{"formula": "Mg-Zn compound MgZn4", "sg": "I4/m", "xc": "DFT (r2SCAN)", "ρ_calc [g/cm³]": 6.146, "mean distance to the closest neighbouring atom [Å]": 2.672, "lattice constant a [Å]": 6.177, "c [Å]": 4.048, "Zn-site bond length averaged over the 12 nearest neighbours [Å]": 2.794}